First-principles data

We ran r²SCAN on La2Ni2I (I4/mmm) and found that its mass per unit volume is 6.87 g cm⁻³, its energy relative to competing phases is 258 meV/atom, its cohesive energy per atom is 4.20 eV/atom and its total density of states (TDOS) at EF is 0.57 per eV per atom.
We ran r2SCAN+U+rVV10 on TcMnO3 (P-1) and found that its computed smallest direct gap is 1.26 eV.
When KSbF6 (R-3) is calculated with PBE0, the formation energy is -2.7 eV/atom.
When IrMnBa2O6 (P-3m1) is calculated with r2SCAN+U, the cell volume per atom is 14 Å³/atom.
When In3GaP4 (I-42m) is calculated with r²SCAN, the formation energy is -0.4 eV/atom.
When FeZrF6 (P-1) is calculated with PBEsol+U+V, the d-orbital contribution to the valence band maximum from PBEsol+U+V is 84 %, the average U value from linear response theory is 7.24 eV and the average metal–ligand intersite Hubbard V from linear response is 1.27 eV.
When TlMn2AsTe (Cmcm) is calculated with r2SCAN+rVV10, the mass per unit volume is 6.74 g cm⁻³ and the cohesive energy per atom is 3.37 eV/atom.
We ran r2SCAN+rVV10 on PtSBr (C2/m) and found that its formation energy is -0.3 eV/atom.
We ran r2SCAN+rVV10 on BiYO2Cl2 (P4mm) and found that its formation energy is -2.5 eV/atom.
When BiPbO2F (P21/m) (temperature: 300) is calculated with PET-MAD, anharmonic (SCPH), on a structure that the potential relaxed and DFT didn't, the static frequency of the softest supercell mode at 300 K from SCPH with an MLIP is -32 1/cm, the static-limit frequency of the lowest-lying mode that doubles the unit cell, from SCPH at 300 K with a machine-learned force field is -32 1/cm and the anharmonicity measure σ^A at 300 K (SCPH, MLIP) is 0.36.
We ran constrained RPA (on r2SCAN's bands without spin) on Ca2YRuO6 (Cmc21) (bands: r2scan) and found that its constrained-RPA on-site interaction U for the frontier d manifold is 2.4 eV, its JH (cRPA, frontier d bands) is 0.23 eV, its correlation strength U/W of the frontier d bands from constrained RPA is 2.31 and its energy cost of moving an electron between two ions divided by the hopping broadening of its orbitals is 4.68.
We ran r²SCAN on SnNa2S3 (Cc) and found that its cell volume per atom is 25 Å³/atom.
When VMgY2O6 (P21/c) is calculated with r2SCAN+U, the maximum local magnetic moment is 0.79 μ_B, the net magnetization is 0.11 T and the FM stabilisation energy against the most favourable competing order is 1 meV per magnetic atom.
When CuZn2GaTe4 (Pmn21) is calculated with r²SCAN, the mass per unit volume is 5.75 g cm⁻³, the energy relative to competing phases is 12 meV/atom and the cohesive energy per atom is 2.79 eV/atom.
We ran r²SCAN on U3SiN (Pm-3m) and found that its cell volume per atom is 20 Å³/atom.
We ran r2SCAN+rVV10 on Sr2H2S3O12 (C2/c) and found that its formation energy is -2.0 eV/atom.
We ran evGW0 from PBE on Zn2GaZr2N5 (R3m) and found that its minimum vertical QP gap in eigenvalue-only self-consistent GW with fixed W (evGW0) is 3.39 eV.
We ran r²SCAN on Rh2CoMn (Fm-3m) (remark: the magnetic order is undecided) and found that its net magnetic moment μ is 0.2 μB/atom.
When KCoAsO4 (P63) is calculated with r2SCAN+U, the cell volume per atom is 16 Å³/atom.
We ran r2SCAN+rVV10 on NaGeBr3 (Cmc21) and found that its net magnetic moment μ is 0.0 μB/atom.
When Re3P (Cmcm) is calculated with GGA-PBE, the net magnetic moment μ is 0.0 μB/atom.
When OsBaK2O6 (Fm-3m) is calculated with r²SCAN, the mass per unit volume is 4.81 g cm⁻³ and the cohesive energy per atom is 4.63 eV/atom.
We ran r2SCAN+U on NiMn2Cl6 (P2/m) and found that its computed smallest direct gap is 2.33 eV.
When InAgTeSe (I212121) is calculated with r²SCAN, the cell volume per atom is 31 Å³/atom.